At the r²SCAN+rVV10 level, indium-doped ZrO₂ in the polar Pca2_1 phase, In on 6.25% of cation sites with compensating V_O on 1.56% of O sites (clamped to the polar phase's (001) plane at -2% biaxial strain, in its own lowest orientation, one quasi-random Zr30In2O63 cell) shows a mean atomic charge of In from Bader analysis of 2.00 e, a mean atomic charge of Zr from Bader analysis of 2.69 e and a mean atomic charge of O from Bader analysis of -1.34 e.